Q: What does DFT (PBEsol) give for famatinite-type InGa3P4 (remark: without LO-TO splitting)?
A: The highest optical phonon frequency at Γ is 381 cm⁻¹.

Q: What does DFT (PBE) give for GaInBP3 in P3m1 (remark: doubtful: it includes the strain energy of another functional's geometry)?
A: The enthalpy of formation is -0.02 eV/atom.

Q: What does DFT (PBEsol) give for AgGaSn in R3m?
A: The enthalpy of formation is 0.07 eV/atom.

Task: estimate the PET-OMat-S (machine-learned potential) result for AlB2-type titanium diboride in P6/mmm (-1% biaxial strain in the (0001) plane).
Answer: lowest zone-centre optic mode frequency (negative when imaginary) 509.1 cm⁻¹